## orthorhombic LiO3 (110) (space group Imm2), O termination above LiO, from the bulk band edges
HSE results
conduction band minimum below the vacuum level: 4.33 eV

## monoclinic ZnBeSe2 (11-3) (space group Cm), Se termination above ZnBeSe, from the bulk band edges
HSE results
conduction band minimum below the vacuum level: 2.84 eV

## Ba3Bi2Se6 (space group C2/m), (001) surface, ending in half a plane of Se over Bi, from the bulk band edges
HSE results
conduction band minimum below the vacuum level: 4.27 eV

## Mg2PdO4 (space group Cmmm), (010) surface, ending in half a plane of PdO2 over O, from the bulk band edges
HSE results
conduction band minimum below the vacuum level: 4.31 eV

## Sr2MnMoO6 (space group P21/c), (010) surface, ending in O over O, from the bulk band edges
r2SCAN+U results
conduction band minimum below the vacuum level: 3.80 eV

## Al2CS (space group I-42d), (101) surface, ending in half a plane of S over Al, from the bulk band edges
r²SCAN results
conduction band minimum below the vacuum level: 4.07 eV

## rhombohedral SmSI (0001) (space group R-3m), I termination above Sm, from the bulk band edges
r2SCAN+rVV10 results
remark: 4f levels left out
conduction band minimum below the vacuum level: 3.72 eV

## Mg2ZnAs2 (space group P3m1), (10-10) surface, ending in half a plane of Mg over ZnAs, from the bulk band edges
r²SCAN results
conduction band minimum below the vacuum level: 3.17 eV

## trigonal MnInGaF6 (2-1-14) (space group P312), F termination above MnInGaF4, from the bulk band edges
HSE results
conduction band minimum below the vacuum level: 2.55 eV

## perovskite ScCrO3 (001), O termination above 2 O and Sc, from the bulk band edges
r2SCAN+U results
conduction band minimum below the vacuum level: 2.33 eV

## triclinic Ca5Ge3O11 (010) (space group P-1), 2 O (out of GeO2) termination above Ca, Ge (out of GeO2) and O, from the bulk band edges
HSE results
conduction band minimum below the vacuum level: 1.47 eV

## tetragonal CaWO4 (100) (space group I41/amd), O termination above CaWO2, from the bulk band edges
HSE results
conduction band minimum below the vacuum level: 2.93 eV

## In2AsP (space group P-4m2), (001) surface, ending in half a plane of In over As, from the bulk band edges
r2SCAN+rVV10 results
conduction band minimum below the vacuum level: 4.22 eV

## monoclinic TbO(OH), (100) surface, H termination above 2 O, from the bulk band edges
r²SCAN results
remark: 4f levels left out
conduction band minimum below the vacuum level: 0.71 eV

## tetragonal ordered Hf0.5Zr0.5O2 (102) (space group P-4m2), half a plane of O termination above half a plane of O and Hf, from the bulk band edges
r²SCAN results
conduction band minimum below the vacuum level: 3.45 eV

## rhombohedral Ba2La2CoTe2O12 (0001) (space group R-3), Ba termination above 3 O, from the bulk band edges
HSE results
conduction band minimum below the vacuum level: 0.78 eV